First-principles data

At the a thermal average over PBEsol's bands (fitted to HSE06's, with spin-orbit coupling) level, ilmenite-type magnesium metatitanate shows a m*h,cond (HSE06 bands) of 3.902 m_0.